First-principles data

compound  case  method  remark  adsorption energy relative to the isolated gas-phase atom (positive = exothermic) [eV]
Au on 1L 1T-PtSe2 (one adsorbed atom)  no chemical reaction with the support  HSE06+D3(BJ)//r2SCAN+rVV10  the same calculation in r2SCAN+rVV10 missed its lab check  1.39
single magnesium atom on the ruthenium (0001) surface covered by a full monolayer of hydrogen at fcc hollow sites  no chemical reaction with the support  DFT (PBEsol)  the same calculation in r2SCAN+rVV10 missed its lab check  1.54
single In atom adsorbed on W(110) precovered with a (2×1) half monolayer of O in threefold hollows  no chemical reaction with the support  r2SCAN+rVV10  this method missed its lab check  2.75
single palladium atom on the (111) face of iridium  no chemical reaction with the support  r2SCAN+rVV10  this method missed its lab check  4.01